orthorhombic GaPdPt₂ [Fmmm, orthorhombic] / DFT (r2SCAN) / mean atomic volume: 15 A^3/atom
tetragonal Ru₂IrNb₃ [P4/mmm, tetragonal] / hybrid DFT (HSE06) / formation energy: -0.4 eV/atom
Y2S2Se [Immm] / DFT (PBEsol) / average electron effective mass: 0.42 m0
tetragonal ZnMgGe₂As₄ [I-4, tetragonal] / DFT (PBEsol) / formation energy: -0.2 eV/atom
triclinic WTaV₂Ge₈ [P-1, triclinic] / HSE12 / average DOS within approximately ±0.4 eV of the Fermi level: 0.245 states/eV per atom / ΔE_mix vs. C2/m VTaGe₄ and C2/m VWGe₄: 0.337 meV atom⁻¹
tetragonal GaIr₂Mn [P4/mmm, tetragonal] / DFT (PBEsol) (remark: without LO-TO splitting) / ω_max(Γ): 256 cm^-1
RbNaTeCl6 [P312] / rSCAN / calculated band-gap energy: 3.4 eV
orthorhombic AlAuS₂ [Ibam, orthorhombic] / rev-vdW-DF2 / lowest ω_opt(Γ) (< 0 if imaginary): 51.17 cm^-1 / average κ_L at room temperature: 7.406 W/(m·K) / average lattice thermal conductivity of the isotopically pure crystal at room temperature: 7.461 W/(m·K)
orthorhombic AlCuSTe [I2₁2₁2₁, orthorhombic] / PET-OMat-S (machine-learned potential) / B_0: 60 GPa
rhombohedral Zn₃Hg₄CdTe₈ [R3m, rhombohedral] / DFT (PBEsol) / B_0: 44 GPa
monoclinic ThNa₂Rb₂O₄ [C2/m, monoclinic] / mBEEF / average electron effective mass: 0.63 m0
trigonal Zn₂Ba₂O₂SeTe [P3m1, trigonal] / SevenNet-0 (machine-learned potential) / elastic tensor component C44: 19.86 GPa / ν_H: 0.329 / longitudinal wave velocity of the polycrystalline aggregate: 3.702 km s⁻¹ / speed of sound (shear waves, polycrystal): 1.868 km s⁻¹ / Debye temperature from elastic constants: 212.6 K